Simulation summary

Compound, Symmetry, Method, Remark, Result
LaAu4, "I4/mmm, tetragonal", r2SCAN, -, lowest optical phonon frequency at Γ (imaginary shown as negative) 23.72 cm-1
Al5PSb4, R3m, rMS-RPBEl, doubtful: it includes the strain energy of another functional's geometry, formation energy per atom -0.21 eV per atom